First-principles data

- Y₂Sc₂InN₅ (Immm): GGA-PBEsol hole conductivity effective mass (directional harmonic mean) 0.425 m_e, G_VRH 123.3 GPa, Hill Young's modulus E_H 302.3 GPa, ν_VRH 0.226, v_L (polycrystal) 7.690 km s⁻¹
- Pb2Nb2O7 (C2/m): optPBE-vdW (remark: doubtful: it relaxed to a cell whose proportions differ from the given one's by over 8%) hole conductivity effective mass (directional harmonic mean) 1.291 m_e
- Y₄Lu₂WO₁₂ (P1̄): r2SCAN meta-GGA (remark: doubtful) hole conductivity effective mass (directional harmonic mean) 2.262 m_e
- Hg₃Ga₃Te₂SeI₃ (P31m): r²SCAN+D3(BJ) hole conductivity effective mass (directional harmonic mean) 0.339 m_e, maximum zone-centre vibrational frequency of the computational cell 256.1 cm-1, HgGaTeI–HgGaSeI mixing energy (P3m1 endmembers as reference) -0.909 meV atom⁻¹
- BeZn₃At₈ (C2): r²SCAN+D3(BJ) hole conductivity effective mass (directional harmonic mean) 0.529 m_e, maximum zone-centre vibrational frequency of the computational cell 388.7 cm-1, BeAt₂–ZnAt₂ mixing energy (Ibam endmembers as reference) 4.038 meV atom⁻¹
- Ca₃Sn₂GeTe₆ (P1): r2SCAN meta-GGA (remark: doubtful) hole conductivity effective mass (directional harmonic mean) 0.127 m_e
- CaAg₂Se₂ (I4/mmm): MS2 (remark: doubtful) hole conductivity effective mass (directional harmonic mean) 0.688 m_e
- KTlO (R3̄m): r²SCAN+D3(BJ) hole conductivity effective mass (directional harmonic mean) 2.716 m_e